Q: What does DD-RSH-CAM give for lanthanum on the tantalum site (LaTa) in B-Ta2O5?
A: The distance from the La atom to its nearest neighbour, O (charge 0) is 2.24 Å, the displacement of the La atom from the lattice site (charge 0) is 0.44 Å, the distance from the La atom to its nearest neighbour, O (charge -2) is 2.19 Å and the displacement of the La atom from the lattice site (charge -2) is 0.25 Å.

Q: What does DD-RSH-CAM give for La on Hf's site in monoclinic HfO2 (space group P21/c)?
A: The distance from the La atom to its nearest neighbour, O (charge +1) is 2.22 Å, the displacement of the La atom from the lattice site (charge +1) is 0.13 Å, the distance from the La atom to its nearest neighbour, O (charge -1) is 2.23 Å and the displacement of the La atom from the lattice site (charge -1) is 0.12 Å.